Within PBEsol, tetragonal copper mercury gallium selenide CuHg₂GaSe₄ [I-42m] is found to have a lowest optical phonon frequency at Γ (imaginary shown as negative) of 34.17 cm^-1.
monoclinic intermetallic Mo₃Pt [P2/m] was studied in EAM (force field) (remark: doubtful: it relaxed to a cell whose proportions differ from the given one's by over 8%), where its lowest optical phonon frequency at Γ (imaginary shown as negative) equals 89.41 cm^-1.
tetragonal aluminium phosphide [P4₂/mnm] ([001] axis strained uniaxially by +3%) was studied in PBEsol, where its lowest optical phonon frequency at Γ (imaginary shown as negative) equals 38.68 cm^-1, its direction-averaged lattice contribution to the thermal conductivity at 300 K equals 39.72 W m⁻¹ K⁻¹, its lattice thermal conductivity κ⊥ (normal to c) at 300 K equals 32.85 W m⁻¹ K⁻¹, its lattice thermal conductivity in the c direction at 300 K equals 53.47 W m⁻¹ K⁻¹ and its isotropic average of the lattice thermal conductivity tensor at 300 K in the absence of isotopic disorder equals 39.72 W m⁻¹ K⁻¹. As measured, unstrained AlP (F-43m) has a thermal conductivity of 0.9 W/(cm K) (300 K). As measured, unstrained AlP (zincblende, F-43m) has a thermal conductivity of 90 W/(m K) (298 K) and a thermal conductivity of 0.9 W/(cm K), or 90 W/(m K).
Within r2SCAN, tetragonal intermetallic La₃Zn₂Ga [P4/mmm] (-1.5% biaxial strain parallel to (100)) is found to have a lowest optical phonon frequency at Γ (imaginary shown as negative) of 58.19 cm^-1.
monoclinic silver bismuth oxide AgBiO₂ [P2₁/m] was studied in PBEsol, where its lowest optical phonon frequency at Γ (imaginary shown as negative) equals 62.47 cm^-1, its mean electronic dielectric constant ε∞ equals 6.632 and its mean long-wavelength refractive index equals 2.575.
orthorhombic intermetallic LaYPtZn [Amm2] was studied in PBEsol, where its lowest optical phonon frequency at Γ (imaginary shown as negative) equals 65.74 cm^-1, its electron-phonon coupling constant λ equals 0.574 and its electron mean free path λ (300 K) equals 2.900 nm.
rutile VO2 [P42/mnm] was studied in LDA, where its lowest optical phonon frequency at Γ (imaginary shown as negative) equals -170.5 cm^-1.
Within PBEsol, tetragonal cesium silver chloride Cs₃Ag₂Cl [P4/mmm] is found to have a lowest optical phonon frequency at Γ (imaginary shown as negative) of 29.63 cm^-1.